Calculated properties

r²SCAN predicts that a neutral iron interstitial in rock-salt InAs (32 atoms per supercell) has a DOS within ~0.4 eV of E_F of 0.435 states/eV per atom, a spin polarization ratio near the Fermi energy of 6.57 %, a total spin moment per cell of 3.669 μ_B and a max. atomic spin moment m_s of 2.760 μ_B.

r²SCAN predicts that Sc4GeN3 in P63/mmc has a DOS within ~0.4 eV of E_F of 0.170 states/eV per atom.